DFT results

- ordered Hf0.5Zr0.5O2 (Pc), -0.5% biaxial strain in the (001) plane: DSH+SOC theoretical smallest direct gap 6.932 eV